Task: estimate the HISS result for F_O in amorphous In-Ga oxide (In:Ga = 2:1) (on O site, pre-defect bond distances to Ga/In/In = 1.83/2.03/2.11 Å, EC − EF = 0, w.r.t. ½F₂ and ½O₂) (remark: a learned potential made the glass; not checked against measurements; one site in one model; the ion has left its site, so it's more like an interstitial near a neutral vacancy).
Answer: formation energy (charge -1) 0.69 eV

Task: estimate the rev-vdW-DF2 result for MoO(OH)Cl/β-Mo₂N(001) (mixed Mo/N termination) (remark: this method missed its lab check).
Answer: formation energy (against Mo(s), HCl(g), H2O(g) and H2(g)) -3.67 eV

Q: What does HISS give for N on O's site in amorphous In-Zn oxide (In:Zn = 5:1) (at an O site originally bonded to In at 2.04 Å, In at 2.07 Å, In at 2.11 Å, Fermi level at the conduction band minimum, against ½N2 and ½O2) (remark: a learned potential made the glass; not checked against measurements, and a related check on crystals missed; one site in one model)?
A: The formation energy (charge +1) is 5.24 eV and the formation energy (charge -1) is 4.75 eV.

Q: What does HSE06 give for H interstitial close to the Si(001)/HfO₂ interface (3.7 Å into the Si from interface 1, the upper (001) face of Si against HfO2, bonded to 2 Si at charge +1, bonded to 1 Si at charge -1, Fermi level at the VBM of Si, against H2 molecules) (remark: one site in one model; not checked against measurements)?
A: The formation energy (charge +1) is 0.75 eV and the formation energy (charge 0) is 1.57 eV.

Q: What does HSE06 give for H_i point defect near the interface of a-HfO₂ on a-InGaZnO₄ (host a-HfO₂, depth from interface 2: 3.7 Å, bonded neighbors: 1 O at q = +1, 2 Hf at q = -1, Fermi level: VBM of a-InGaZnO₄, reservoir: H₂ molecules) (remark: one site in one model; not checked against measurements)?
A: The formation energy (charge +1) is -3.29 eV.

Task: estimate the optB88-vdW//rev-vdW-DF2 result for Ni(CH₂CHCH) on the Si-terminated (111) surface of NiSi₂ (remark: the same calculation in rev-vdW-DF2 missed its lab check).
Answer: formation energy (against Ni(s), CH4(g) and H2(g)) 2.82 eV

Task: estimate the HSE06 result for interstitial F in amorphous InGaZnO4 (at a site where it rests at charge -1 as a fluoride ion, with F bonded to Ga at 1.90 Å, Zn at 2.07 Å, Fermi level at the conduction band minimum, against ½F2) (remark: a learned potential made the glass; not checked against measurements; one site in one model).
Answer: formation energy (charge -1) -2.99 eV

Task: estimate the optB88-vdW//rev-vdW-DF2 result for N/Ti-terminated TiN(100) with adsorbed CHNH (remark: the same calculation in rev-vdW-DF2 missed its lab check).
Answer: formation energy (against CH4(g), NH3(g) and H2(g)) 1.68 eV

Q: What does HSE06 give for an interstitial N2 molecule in amorphous In-Zn oxide (In:Zn = 1:3) (at a site beside a void where it rests at charge 0 as an N2 molecule, with N bonded to Zn at 2.06 Å, and N bonded to Zn at 2.46 Å, Fermi level at the conduction band minimum, against N2 gas) (remark: a learned potential made the glass; not checked against measurements; without dispersion; one site in one model)?
A: The formation energy (charge 0) is 1.89 eV.

Q: What does optB88-vdW//rev-vdW-DF2 give for SiHCl adsorbed on Mo(110) (remark: the same calculation in rev-vdW-DF2 missed its lab check)?
A: The formation energy (against SiH4(g), HCl(g) and H2(g)) is -2.58 eV.

Task: estimate the optB88-vdW//rev-vdW-DF2 result for CHNH adsorbed on Si-terminated ZrSi2(021) (axes c < a < b) (remark: the same calculation in rev-vdW-DF2 missed its lab check).
Answer: formation energy (against CH4(g), NH3(g) and H2(g)) 0.89 eV

Q: What does DD-PBE0 give for oxygen interstitial defect in amorphous In-Ga-Zn oxide of metal composition In:Ga:Zn = 1:3:2 (at a site where it rests at charge 0 as a peroxide ion, with O bonded to Ga at 1.87 Å, Zn at 2.07 Å, and O bonded to In at 2.19 Å, In at 2.25 Å, Fermi level at the conduction band minimum, against ½O2) (remark: a learned potential made the glass; not checked against measurements, and a related check on crystals missed; one site in one model)?
A: The formation energy (charge 0) is 1.00 eV and the formation energy (charge -2) is -2.45 eV.

Task: estimate the HISS result for an interstitial N2 molecule in amorphous In-Ga-Zn oxide (In:Ga:Zn = 10:1:1) (at a site beside a void where it rests at charge 0 as an N2 molecule, with N bonded to In at 2.61 Å, and N bonded to no metal, Fermi level at the conduction band minimum, against N2 gas) (remark: a learned potential made the glass; not checked against measurements; without dispersion; one site in one model).
Answer: formation energy (charge 0) 1.70 eV

Q: What does RPBE//rev-vdW-DF2 give for MeCp adsorbed on Si-terminated PtSi(011) (axes b < a < c) (remark: the same calculation in rev-vdW-DF2 missed its lab check)?
A: The formation energy (against CH4(g) and H2(g)) is 6.80 eV.

Q: What does rev-vdW-DF2 give for Al(acac)Cl adsorbed on Al/Ir-terminated IrAl(110) (acac: acetylacetonate) (remark: this method missed its lab check)?
A: The formation energy (against Al(s), CH4(g), H2O(g), HCl(g) and H2(g)) is 0.03 eV.

Q: What does RPBE//rev-vdW-DF2 give for SiOC(CH₃)(CHC(CH₃)(O))* on Si-terminated IrSi(011) (b < a < c setting) (remark: the same calculation in rev-vdW-DF2 missed its lab check)?
A: The formation energy (against CH4(g), H2O(g), SiH4(g) and H2(g)) is 4.99 eV.

Task: estimate the RPBE//rev-vdW-DF2 result for Rh(CH3C(O)CC(CH3)O) adsorbed on Al/Rh-terminated RhAl(110) (remark: the same calculation in rev-vdW-DF2 missed its lab check).
Answer: formation energy (against Rh(s), CH4(g), H2O(g) and H2(g)) 7.26 eV

Task: estimate the rev-vdW-DF2 result for CH2CHC adsorbed on Ru(0001) (remark: this method missed its lab check).
Answer: formation energy (against CH4(g) and H2(g)) 2.17 eV

Q: What does optB88-vdW//rev-vdW-DF2 give for Ni/Si-terminated NiSi(111) with adsorbed CH₂N (remark: the same calculation in rev-vdW-DF2 missed its lab check)?
A: The formation energy (against CH4(g), NH3(g) and H2(g)) is 0.47 eV.

Task: estimate the optB88-vdW//rev-vdW-DF2 result for Ta(NH₂)F₅/ε-TaN(101̄1) (N-terminated surface) (remark: the same calculation in rev-vdW-DF2 missed its lab check; a bond is so stretched that an adsorbate may be little more than its pieces; some starts fell apart, so it may be short-lived).
Answer: formation energy (against Ta(s), HF(g), NH3(g) and H2(g)) -10.00 eV

Task: estimate the optB88-vdW//rev-vdW-DF2 result for Rh(hfac)(CO) adsorbed on Rh(211) (hfac: hexafluoroacetylacetonate) (remark: the same calculation in rev-vdW-DF2 missed its lab check).
Answer: formation energy (against Rh(s), CH4(g), H2O(g), HF(g) and H2(g)) 8.66 eV

Q: What does r²SCAN give for interstitial H near the interface of SiO2 on the polar faces of Al0.25Ga0.75N (4.8 Å into the Al0.25Ga0.75N from interface 2, the N face, (000-1), of Al0.25Ga0.75N against SiO2, bonded to 1 N at charge +1, bonded to 2 Al + 1 Ga at charge -1, Fermi level at the VBM of Al0.25Ga0.75N, against H2 molecules) (remark: one site in one model; not checked against measurements)?
A: The formation energy (charge +1) is -0.47 eV, the formation energy (charge 0) is 2.84 eV and the formation energy (charge -1) is 4.22 eV.

Q: What does RPBE//rev-vdW-DF2 give for CHCHCHCHCCHCHCH adsorbed on Al-terminated θ-CuAl2(001) (remark: the same calculation in rev-vdW-DF2 missed its lab check)?
A: The formation energy (against CH4(g) and H2(g)) is 10.89 eV.

Q: What does RPBE//rev-vdW-DF2 give for Ir(cyclo[C(CH2)CHCHCHCH])(cod) adsorbed on Ir(211) (cod: 1,5-cyclooctadiene) (remark: the same calculation in rev-vdW-DF2 missed its lab check)?
A: The formation energy (against Ir(s), CH4(g) and H2(g)) is 15.60 eV.